Crystal  Case  Method  Remark  Result
B interstitial at the coincidence-site-lattice interface between RhAl(110) and O-terminated α-SiO₂(0001) (quartz)  interfacial solute density of one atom per 1.25 nm², 10:6 surface cells in coincidence at 0°, SiO₂ side strained by 0.9% and -1.1%  DFT-PBEsol  the same calculation in r2SCAN missed its lab check; an idealized interface, with no sites tried inside the SiO2; the partner has distorted; a lower structure may exist; the conductor would break within itself first; the fracture surfaces are metastable; the bare oxygen-rich face may have a lower form  Rice-Wang change in the work of separation per solute atom (negative if embrittling) (solute on the RhAl fracture surface) 0.02 eV
titanium at the coincidence-lattice interface of copper (111) with the nitrogen-terminated (0001) face of WC-type TaN  interfacial solute density of one atom per 0.66 nm², 4:3 surface cells in coincidence at 30°, TaN side strained by -0.6% and -0.6%  RPBE  the same calculation in r2SCAN missed its lab check; an idealized interface, with no sites tried inside the TaN; the two sides sheared, so it depends on the coverage; the fracture surfaces are metastable  Rice-Wang change in the work of separation per solute atom (negative if embrittling) (solute on the Cu fracture surface) 3.04 eV
Zn_Si at the (112)[1-10] symmetric tilt grain boundary in C11b MoSi₂  one impurity atom per 0.82 nm²  RPBE  not checked against measurements  Rice-Wang change in the work of separation per solute atom (negative if embrittling) (solute at its most stable site on either fracture surface) -0.37 eV
Si substituting for Sc at the Σ5 (310)[001] symmetric tilt grain boundary in L1_2-Al₃Sc  one impurity atom per 1.06 nm²  DFT-PBEsol  not checked against measurements  Rice-Wang change in the work of separation per solute atom (negative if embrittling) (solute at its most stable site on either fracture surface) -0.83 eV
interstitial F at the coincidence interface of Al3Sc(111) with two sheets of graphene  solute coverage of one atom per 0.87 nm², surface unit cells matched 3:16, relative rotation 30°, 1.8% and 1.8% strain on graphene  r2SCAN+rVV10  the same calculation in r2SCAN missed its lab check; an idealized interface, with no sites tried inside the graphene  Rice-Wang change in the work of separation per solute atom (negative if embrittling) (solute on the Al3Sc fracture surface) -0.10 eV; change in the work of separation per area (solute on the Al3Sc fracture surface) -0.02 J/m²
Al at the fcc Cu Σ7(111) twist grain boundary  one impurity atom per 1.16 nm²  DFT-PBEsol  only its sign in r2SCAN was checked against measurements  Rice-Wang change in the work of separation per solute atom (negative if embrittling) (solute at its most stable site on either fracture surface) -0.11 eV
interstitial O at the tetragonal MoSi₂(110)/Ti-terminated TiN(111) interface  interfacial solute density of one atom per 0.71 nm², 4:9 surface cells in coincidence at 0.1°, TiN side strained by 0.9% and 0.6%  RPBE  the same calculation in r2SCAN missed its lab check; an idealized interface, with no sites tried inside the TiN; the conductor would break within itself first  Rice-Wang change in the work of separation per solute atom (negative if embrittling) (solute on the MoSi2 fracture surface) -1.01 eV
interfacial Mo in the Rh(111)/Ti-TiN(111) coincidence interface (Ti-terminated TiN)  interfacial solute density of one atom per 1.00 nm², 16:13 surface cells in coincidence at 13.9°, TiN side strained by -0.4% and -0.4%  DFT-PBEsol  the same calculation in r2SCAN missed its lab check; an idealized interface, with no sites tried inside the TiN; the conductor would break within itself first  Rice-Wang change in the work of separation per solute atom (negative if embrittling) (solute on the TiN fracture surface) 3.05 eV
bcc Mo Σ3 (112)[1-10] symmetric tilt grain boundary containing N solute  one impurity atom per 0.73 nm²  DFT-r2SCAN  only its sign was checked against measurements  Rice-Wang change in the work of separation per solute atom (negative if embrittling) (solute left where the cleavage finds it) -0.46 eV; change in the work of separation per area (solute left where the cleavage finds it) -0.10 J/m²
Mo at the coincidence interface of Cu(111) with β-Si3N4(0001)  one solute atom per 0.50 nm², matched at 9:1 surface cells, rotated by 0°, Si3N4 strained by -0.3% and -0.3%  RPBE  the same calculation in r2SCAN missed its lab check; an idealized interface, with no sites tried inside the Si3N4; the conductor would break within itself first; the fracture surfaces are metastable  Rice-Wang change in the work of separation per solute atom (negative if embrittling) (solute on the Cu fracture surface) 0.68 eV
P at the coincidence interface of Rh(111) with N-terminated wurtzite AlN(000-1)  one solute atom per 0.75 nm², matched at 4:3 surface cells, rotated by 30°, AlN strained by -0.1% and -0.1%  DFT-r2SCAN  this method missed its lab check; an idealized interface, with no sites tried inside the AlN; includes a transfer of charge that parted faces wouldn't have  Rice-Wang change in the work of separation per solute atom (negative if embrittling) (solute on the AlN fracture surface) -0.88 eV; change in the work of separation per area (solute on the AlN fracture surface) -0.19 J/m²
Cl on the Ni sublattice at the Σ3 (111)[1-10] symmetric tilt GB of CaF2-type NiSi₂  one impurity atom per 0.88 nm²  DFT-r2SCAN  not checked against measurements  Rice-Wang change in the work of separation per solute atom (negative if embrittling) (solute at its most stable site on either fracture surface) -2.67 eV; change in the work of separation per area (solute at its most stable site on either fracture surface) -0.49 J/m²; free-surface segregation energy from a substitutional site in bulk NiSi2 (negative if bound) (solute at its most stable site on either fracture surface) -5.56 eV
interstitial O at the coincidence interface of tetragonal MoSi2(110) with Ti(0001)  one solute atom per 0.71 nm², matched at 4:9 surface cells, rotated by 0.1°, Ti strained by 2.8% and 2.5%  DFT-PBEsol  the same calculation in r2SCAN missed its lab check; an idealized interface, with no sites tried inside the Ti; the conductor would break within itself first  Rice-Wang change in the work of separation per solute atom (negative if embrittling) (solute on the MoSi2 fracture surface) 1.20 eV
Cl solute atom in the Σ9 (221)/[1-10] symmetric tilt GB of face-centred cubic Ir  one impurity atom per 0.89 nm²  DFT-r2SCAN  only its sign was checked against measurements  Rice-Wang change in the work of separation per solute atom (negative if embrittling) (solute left where the cleavage finds it) -3.93 eV; change in the work of separation per area (solute left where the cleavage finds it) -0.71 J/m²
phosphorus at the coincidence-lattice interface of rhodium (111) with the nitrogen-terminated (0001) face of WC-type TaN  interfacial solute density of one atom per 1.00 nm², 16:13 surface cells in coincidence at 13.9°, TaN side strained by 1.5% and 1.5%  DFT-PBEsol  the same calculation in r2SCAN missed its lab check; an idealized interface, with no sites tried inside the TaN; the fracture surfaces are metastable  Rice-Wang change in the work of separation per solute atom (negative if embrittling) (solute on the TaN fracture surface) -0.27 eV
S at the coincidence interface of Cu(001) with TiN(001)  one solute atom per 0.83 nm², matched at 13:9 surface cells, rotated by 33.7°, TiN strained by 1.5% and 1.5%  RPBE  the same calculation in r2SCAN missed its lab check; an idealized interface, with no sites tried inside the TiN  Rice-Wang change in the work of separation per solute atom (negative if embrittling) (solute on the Cu fracture surface) -1.75 eV